formula	space group	case	theory	remark	result
Bi2BeTaVO9	Cm	-	r2SCAN+rVV10	-	cell volume per atom 12 Å³/atom
In2AlP3	Cmc2_1	-	hybrid DFT (HSE06)	-	computed minimum vertical gap between the valence and conduction bands 2.26 eV; computed fundamental gap including spin–orbit effects 2.24 eV
Gd4HfN5	R-3m	(10-17) surface	DFT (r2SCAN)	-	vacuum work function 2.5 eV
K3TlSnS4	P-43n	-	r2SCAN+rVV10	-	formation energy per atom -1.0 eV per atom
Li3Cd2NbO6	Fddd	-	DFT (r2SCAN)	-	G 46 GPa; elastic modulus 120 GPa
ThFe5	P6/mmm	(0001) surface	DFT (r2SCAN)	-	surface energy per unit area 2.0 J/m2
Al3W4N8	P63/mmc	(0001) surface	DFT (r2SCAN)	-	vacuum work function 4.5 eV
Ni2RuPt	P4/mmm	point defect H_i	DFT (r2SCAN)	-	binding energy of an extra hydrogen atom to the host lattice -0.21 eV; relaxation volume of one H interstitial -1.6 Å3; change in the cell's net magnetic moment due to a single hydrogen interstitial -2.83 μ_B; net magnetic moment reduction caused by one added H atom 2.83 μ_B
GdY17Ga6O36	Cm	(1 1 -2) surface	DFT (r2SCAN)	-	surface energy per unit area 1.2 J/m2
CuSiO3	P4/mbm	(310) surface	r2SCAN+U+rVV10	perhaps lowered by a distortion	surface energy per unit area 0.2 J/m2
RbBaZrNbO6	R-3m	-	hybrid DFT (HSE06)	-	computed minimum vertical gap between the valence and conduction bands 3.77 eV
PdAl16Ti7O40	Pmm2	-	hybrid DFT (HSE06)	-	magnetic moment per atom 0.0 μ_B/atom
Cd3Sn2TeI4Br4	P-3m1	-	DFT (r2SCAN)	-	r2SCAN electronic dielectric constant 6.85
AgCuMgSiS4	I-4	(110) surface	the study of adsorption in HSE06 (starting from r2SCAN's structures)	-	E_ads of CO (HSE06) -0.59 eV
MgAu2HfO4	C2/c	-	DFT (r2SCAN)	-	formation energy per atom -2.1 eV per atom
Co2Al3	P-3m1	-	DFT (r2SCAN)	the magnetic order is undecided	magnetic moment per atom 0.2 μ_B/atom